At the PET-OMat-S+D3(BJ) (machine-learned potential) level, ordered Ga0.5Al0.5N (Pm, #6) (-0.75% (100) biaxial strain) shows an atomic volume of 8.7 Å^3/atom. According to BLYP, Zr2MgN3I (P4/mmm, #123) has an atomic volume of 16.6 Å^3/atom. At the MACE-MPA-0+D3(BJ) (machine-learned potential) level, GeTi2O6 (C2, #5) shows an atomic volume of 16.6 Å^3/atom. According to DFT-PBE, WHfSi (F-43m, #216) has an atomic volume of 19.9 Å^3/atom.